Computed values

| formula | symmetry | method | electron band mass [m_0] |
|---|---|---|---|
| francium chromium telluride (Fr4CrTe4) | I-42m, tetragonal | r²SCAN+rVV10 | 4.10 |
| C20H18N2O8 | P-1, triclinic | r²SCAN+rVV10 | 3.10 |
| SrHBr | P4/nmm, tetragonal | r²SCAN | 0.54 |
| Cu3(TeO3)2Cl2 | C2/m | r²SCAN+rVV10 | 1.60 |